{"compound": "beta-Si3N4", "space_group": "P63/m", "system": "Hf on Si's site next to Hf on Si's site, charge -1, spin 1/2, about C1 symmetry, nucleus: Si with 4 N at 1.66 to 1.74 Å, 3.06 Å from the atom with the most spin", "method": "HSE06", "remark": "the isotropic part lacks core polarization", "isotropic ²⁹Si hyperfine coupling a [MHz]": -45.1, "axial ²⁹Si hyperfine coupling b (A∥ = a + 2b) [MHz]": -2.32}
{"compound": "SiO2 on the Si3N4 substrate", "system": "O atom (bonded to 2 Si at 1.61 Å with an angle of 149°; 4.4 Å from the defect's centre; 3.8 Å into the amorphous SiO2 from the interface) at a Si dangling bond (backed by two N and one O) with added O (charge -1; 0.1 Å into the amorphous Si3N4 from the interface) in a stack", "method": "r²SCAN ΔSCF on HSE06 geometries", "remark": "atoms' shifts narrowly missed their lab check; one small model of the interface; a lower structure may be missing", "core-level O 1s binding-energy shift (relative to the mean line inside the amorphous SiO2 without the defect) [eV]": -0.51}
{"compound": "alpha-gallium mononitride", "system": "complex formed by F at an interstitial site and a substitutional As impurity at the N site, charge 0, spin 1/2, about Cs symmetry, nucleus: N with 4 Ga at 1.92 to 1.98 Å, 3.17 Å from the atom with the most spin", "method": "HSE06", "remark": "this charge is never the stable one", "principal ¹⁴N hyperfine value (smallest in size) [MHz]": 10.9, "principal ¹⁴N hyperfine value (middle in size) [MHz]": 11.0, "principal ¹⁴N hyperfine value (largest in size) [MHz]": 26.8, "core-polarization part of the isotropic ¹⁴N hyperfine coupling [MHz]": -5.22}
{"compound": "silanol-terminated SiO2 (α-cristobalite, (101) face) with 4.9 single ≡Si–OH sites per nm²", "system": "O atom (in C3H7O2V; bonded to C and V; accepting an H bond from O) of the adsorbed product of the step O-VO(OiPr)2* + H → O-VO(OiPr)* + iPrOH (earlier: VO(OiPr)3 binds at O-H and loses OiPr as iPrOH), areal coverage of 0.61 per square nanometer", "method": "r²SCAN ΔSCF on r²SCAN+rVV10 geometries", "remark": "not checked against measurements; the product may have lower forms", "core-level O 1s binding-energy shift (relative to O bonded to C and V in gaseous VO(OiPr)3) [eV]": -0.35, "initial-state part of the O 1s shift (relative to O bonded to C and V in gaseous VO(OiPr)3) [eV]": -0.01, "final-state (screening) part of the O 1s shift (relative to O bonded to C and V in gaseous VO(OiPr)3) [eV]": -0.34}